AsS$_{4}$Sc$_{5}$ [Immm] was studied in DFT-LDA, where its density of states within about 0.2 eV of the Fermi energy equals 0.478 states/eV per atom.
the niobium molybdenum telluride NbMo$_{2}$Te$_{6}$ [C2/m] was studied in hybrid DFT (HSE06), where its density of states within about 0.2 eV of the Fermi energy equals 0.237 states/eV per atom.
Within EV93, the Co-Al-Cu compound Co$_{5}$AlCu [I4mm] (+0.8% biaxial strain in the (001) plane) is found to have a density of states within about 0.2 eV of the Fermi energy of 1.022 states/eV per atom, a DOS spin polarization near E$_{F}$ of -67.26 % and a highest spin magnetic moment among all atomic sites of 1.766 μ_B.
the Fe-Co-Pt compound FeCoPt [P6$_{3}$/mmc] (at 3 GPa) was studied in DFT (PBEsol), where its density of states within about 0.2 eV of the Fermi energy equals 0.524 states/eV per atom, its DOS spin polarization near E$_{F}$ equals -49.02 %, its highest spin magnetic moment among all atomic sites equals 2.761 μ_B and its orbital contribution to the magnetic moment of the most magnetic element equals 0.057 μ_B.
Al$_{4}$As$_{3}$N [Pm-3m] (on the lattice of Ga4As3N) was studied in hybrid DFT (HSE06) (remark: doubtful), where its density of states within about 0.2 eV of the Fermi energy equals 0.232 states/eV per atom.
NbWCu2Rh2 [Imm2] was studied in DFT (r2SCAN), where its density of states within about 0.2 eV of the Fermi energy equals 0.961 states/eV per atom.
epsilon-NNb (at 6 GPa) was studied in hybrid DFT (HSE06), where its density of states within about 0.2 eV of the Fermi energy equals 0.384 states/eV per atom.
Within DFT (r2SCAN), the Li-Bi compound LiBi [Pm-3m] is found to have a density of states within about 0.2 eV of the Fermi energy of 0.332 states/eV per atom and a mean carrier speed at the Fermi energy of 14.98 10⁵ m/s.
Within rVV10, the vanadium bromide VBr$_{3}$ [C2/m] is found to have a density of states within about 0.2 eV of the Fermi energy of 1.101 states/eV per atom, a DOS spin polarization near E$_{F}$ of 100 % and a highest spin magnetic moment among all atomic sites of 1.912 μ_B.
Within hybrid DFT (HSE06), the Ta-Ir compound Ta$_{2}$Ir [I4/mmm] (+2% uniaxial strain along [001]) is found to have a density of states within about 0.2 eV of the Fermi energy of 0.748 states/eV per atom and a mean carrier speed at the Fermi energy of 4.881 10⁵ m/s.
Within hybrid DFT (HSE06), the Mo-Rh-Cu compound Mo$_{3}$Rh$_{2}$Cu$_{3}$ [R32] is found to have a density of states within about 0.2 eV of the Fermi energy of 0.552 states/eV per atom, a G$_{H}$ of 81.30 GPa, a Hill Young's modulus E$_{H}$ of 217.0 GPa, an elastic stiffness coefficient c$_{11}$ of 336.1 GPa, an elastic stiffness coefficient c$_{12}$ of 147.3 GPa and an elastic stiffness coefficient c$_{13}$ of 165.1 GPa.
Within hybrid DFT (HSE06), the strontium magnesium germanide SrMgGe$_{4}$ [P6/mmm] (remark: doubtful) is found to have a density of states within about 0.2 eV of the Fermi energy of 0.307 states/eV per atom.
Hf3S4SeTe [P3m1] (+1.6% biaxial strain in the (0001) plane) was studied in N12, where its density of states within about 0.2 eV of the Fermi energy equals 0.223 states/eV per atom.
the hafnium zirconium tin selenide HfZrSnSe$_{6}$ [P3m1] was studied in TPSS, where its density of states within about 0.2 eV of the Fermi energy equals 0.372 states/eV per atom.
Ga2As2Se3Te3 [P2/m] (+1% uniaxial strain along [010]) was studied in WC, where its density of states within about 0.2 eV of the Fermi energy equals 0.359 states/eV per atom.
the ruthenium zirconium nitride RuZr$_{2}$N [Immm] was studied in WC, where its density of states within about 0.2 eV of the Fermi energy equals 0.970 states/eV per atom and its mean carrier speed at the Fermi energy equals 2.527 10⁵ m/s.